Computed values

SiH₃SiHSiH₃* on ScSi(010) (Sc/Si termination, cell with c < a < b) by r2SCAN+rVV10//rev-vdW-DF2 (remark: the same calculation in rev-vdW-DF2 missed its lab check) => formation energy ΔEf with respect to gaseous SiH₄ and H₂ -1.87 eV
F_O defect in a-Ga-Zn-O (Ga/Zn = 2/1), at an O site originally bonded to Ga at 1.83 Å, Ga at 1.84 Å, Zn at 2.02 Å, Fermi level at the conduction band minimum, against ½F2 and ½O2 by DD-PBE0 (remark: a learned potential made the glass; not checked against measurements; one site in one model) => E_f (q = +1) 0.44 eV, E_f (q = -1) 0.58 eV
near-interface oxygen vacancy in a-HfO₂/a-In₂O₃, 2.0 Å into the amorphous HfO2 from interface 1, at a site bonded to 3 Hf + 1 In, Fermi level at the VBM of amorphous In2O3, against O2 molecules by r2SCAN (remark: one site in one model; a lower state of another sort isn't counted; not converged with the cell's size; a lower structure may be missing; not checked against measurements) => E_f (q = +2) -0.02 eV
interstitial O near the interfaces of HfO₂ on an interfacial SiO₂ layer on Si(110), 0.7 Å into the amorphous SiO2 from interface 1, the upper (110) face of Si against SiO2, bonded to 2 Si at charge 0, bonded to 2 Si at charge -2, Fermi level at the VBM of Si, against O2 molecules by HSE06 (remark: one site in one model; its rebonding leaves an atom further out short of a bond; its depth differs with its charge; not checked against measurements) => E_f (q = -1) 0.11 eV, E_f (q = -2) 1.20 eV
CHOH* on CO-precovered Ir(111), 7.8 CO nm⁻², 1.03 nm² cell by rev-vdW-DF2 (remark: this method missed its lab check on clean surfaces; the layer rearranges into a higher form than its reference, and a lower one may exist) => energy of formation from CH₄(g), H₂O(g) and H₂(g) 1.47 eV, adsorption energy difference from the bare surface (positive if weaker) 0.54 eV
O vacancy near the interface of SiO₂ deposited on the polar faces of Al₀.₂₅Ga₀.₇₅N, 1.4 Å into the amorphous SiO2 from interface 2, the N face, (000-1), of Al0.25Ga0.75N against SiO2, at a site bonded to 2 Si, Fermi level at the VBM of Al0.25Ga0.75N, against O2 molecules by HSE06 (remark: one site in one model; not checked against measurements) => E_f (q = +1) 3.40 eV, E_f (q = 0) 4.82 eV
CH3CH2O adsorbed on Ru(0001) precovered with 4.9 C2H5 per nm², 1.02 nm² cell by optB88-vdW//rev-vdW-DF2 (remark: the same calculation in rev-vdW-DF2 missed its lab check on clean surfaces; the layer has a lower arrangement that the search missed; the search may have missed a lower arrangement of the layer) => energy of formation from CH₄(g), H₂O(g) and H₂(g) 0.87 eV, adsorption energy difference from the bare surface (positive if weaker) 0.25 eV
atomic H adsorbed on Si-terminated TaSi2(10-12) precovered with 5.2 Cl per nm², 1.53 nm² cell by RPBE//rev-vdW-DF2 (remark: the same calculation in rev-vdW-DF2 missed its lab check on clean surfaces) => energy of formation from H₂(g) -0.20 eV, adsorption energy difference from the bare surface (positive if weaker) 0.01 eV
C_ad on the Si/Ti-terminated (0001) facet of Ti₅Si₃ by optB88-vdW//rev-vdW-DF2 (remark: the same calculation in rev-vdW-DF2 missed its lab check; the program warned about an electronic state; an adsorbed atom has sunk below the surface) => formation energy ΔEf with respect to gaseous CH₄ and H₂ -1.41 eV
near-interfacial O_i defect in an a-HfO₂/a-InGaZn₄O₇ stack, 0.1 Å into the amorphous InGaZn4O7 from interface 2, bonded to 2 O at charge +2, bonded to 1 Ga + 1 Hf + 1 Zn at charge -2, Fermi level at the VBM of amorphous InGaZn4O7, against O2 molecules by r2SCAN (remark: one site in one model; not checked against measurements) => E_f (q = +2) 0.33 eV, E_f (q = +1) -0.23 eV, E_f (q = 0) 0.63 eV, E_f (q = -1) 1.78 eV
near-interface oxygen vacancy in a-La₂O₃/a-HfO₂, 4.9 Å into the amorphous La2O3 from interface 1, at a site bonded to 4 La, Fermi level at the VBM of amorphous La2O3, against O2 molecules by HISS (remark: one site in one model; not checked against measurements) => E_f (q = 0) 5.92 eV, E_f (q = -1) 10.84 eV, E_f (q = -2) 15.95 eV
CH₂CH(O)CCH* on Rh(100) by RPBE//rev-vdW-DF2 (remark: the same calculation in rev-vdW-DF2 missed its lab check) => energy of formation from CH₄(g), H₂O(g) and H₂(g) 5.92 eV